DFT results

HSE run on YWN₃ [C2/c, monoclinic], at 5 gigapascals finished: maximum distance from W to its first-shell neighbors = 1.916 Å, dilatation ΔV/V = -8.020 %